Computed values

Interstitial H in Ti2InN in P63/mmc was studied in DFT-r2SCAN, where its H–host binding energy for a single guest atom equals -0.31 eV, its volume change on inserting one H atom equals 3.1 Å³ and its change in total cell magnetisation on addition of one hydrogen atom equals 0.00 Bohr magnetons.
Hydrogen at an interstitial site ($\mathrm{H_{i}}$) in rhombohedral Sc$_{8}$CN$_{3}$ in R$\bar{3}$m, no. 166 was studied in DFT-r2SCAN, where its H–host binding energy for a single guest atom equals 0.87 eV, its volume change on inserting one H atom equals -1.7 Å³ and its change in total cell magnetisation on addition of one hydrogen atom equals 0.00 Bohr magnetons.
Hydrogen at an interstitial site ($\mathrm{H_{i}}$) in hexagonal NbSi$_{2}$ was studied in DFT-r2SCAN, where its H–host binding energy for a single guest atom equals -0.79 eV, its volume change on inserting one H atom equals 2.4 Å³ and its change in total cell magnetisation on addition of one hydrogen atom equals 0.00 Bohr magnetons.